First-principles data

At the PET-MAD-S 1.6 (machine-learned potential) level, a PdBaP(11-20) slab (P-6m2, #187) (4.2 Å thick film) shows a surface energy of 0.80 J/m2.

According to PBEsol, an ordered CdSe0.5Te0.5(100) slab (P4/nmm, #129) (8.3 Å thick film) has a surface energy of 0.18 J/m2.

At the r²SCAN level, a Pd4Pt3Hf(010) slab (Immm, #71) (6.0 Å thick film) shows a surface energy of 2.08 J/m2.

At the PET-OMAD-S (machine-learned potential) level, a CdAs2(001) slab (P2_1/c, #14) (4.1 Å thick film) shows a surface energy of 0.42 J/m2.

At the PBEsol level, a NiPd2Pt2Fe5(110) slab (P4mm, #99) (7.5 Å thick film) shows a surface energy of 2.39 J/m2.

According to HISS, an InAgBa4(101) slab (P4/mmm, #123) (7.9 Å thick film) (remark: doubtful: it includes the strain energy of another functional's geometry) has a surface energy of 0.36 J/m2.

According to r2SCAN+SOC, an ordered Ta0.6Nb0.4W(110) slab (P2/m, #10) (7.1 Å thick film) (remark: doubtful: it includes the strain energy of another functional's geometry) has a surface energy of 3.42 J/m2.

At the HSE06 level, an orthorhombic FeBiO3(001) slab (10.7 Å thick film) (remark: not the ground state; doubtful: it includes the strain energy of another functional's geometry) shows a surface energy of 0.80 J/m2.

According to PBEsol, a ZnCuY(10-10) slab (P-62m, #189) (6.1 Å thick film) has a surface energy of 1.58 J/m2.

According to WC, a CuWTi2(110) slab (P4/mmm, #123) (8.9 Å thick film) (remark: doubtful: it includes the strain energy of another functional's geometry) has a surface energy of 2.34 J/m2.

At the r²SCAN level, an AlAg6(0001) slab (R-3, #148) (11.6 Å thick film) shows a surface energy of 0.95 J/m2.

At the PBEsol level, a GaCuZrSe3(110) slab (Cmcm, #63) (10.8 Å thick film) shows a surface energy of 0.55 J/m2.

At the MS1 level, the (11-20) surface of HfZr2TiN4 (P3m1) (4.6 Å film) (remark: doubtful: it includes the strain energy of another functional's geometry) shows a surface energy of 2.45 J/m2.

According to r2SCAN+rVV10, a CdBeSSe(11-20) slab (P3m1, #156) (5.7 Å thick film) (remark: doubtful: it includes the strain energy of another functional's geometry) has a surface energy of 0.28 J/m2.

According to PET-MAD-S 1.6 (machine-learned potential), a La2AsSe(110) slab (P4/mmm, #123) (12.1 Å thick film) has a surface energy of 0.62 J/m2.

At the GAM level, a NaCl-type CeO(001) slab (9.8 Å thick film) shows a surface energy of 0.77 J/m2.

According to r²SCAN, the (100) face of orthorhombic gersdorffite (NiAsS) (5.6 Å thick film) has a surface energy of 0.53 J/m2.

According to LDA, a ZnSrF4(001) slab (I4_1/a, #88) (5.8 Å thick film) (remark: doubtful: it includes the strain energy of another functional's geometry) has a surface energy of 0.72 J/m2.

At the PBEsol level, a double perovskite TiZnLa2O6(010) slab (11.2 Å thick film) shows a surface energy of 1.05 J/m2.

At the HSE06 level, a MgKRbH4(100) slab (I4mm, #107) (10.1 Å thick film) shows a surface energy of 0.33 J/m2.

At the HSE06 level, a Zn3Mg2S4Te(11-20) slab (R3m, #160) (7.9 Å thick film) shows a surface energy of 0.29 J/m2.

According to LDA, the (100) surface of Cd3Hg2S3Se2 (C2) (18.8 Å film) (remark: doubtful: it includes the strain energy of another functional's geometry) has a surface energy of 0.72 J/m2.

According to HSE06, a CuAgCs2O4(010) slab (Amm2, #38) (7.8 Å thick film) has a surface energy of 0.18 J/m2.

At the HSE06 level, a SnAg5Au6(010) slab (C2/m, #12) (4.4 Å thick film) (remark: doubtful: it includes the strain energy of another functional's geometry) shows a surface energy of 0.93 J/m2.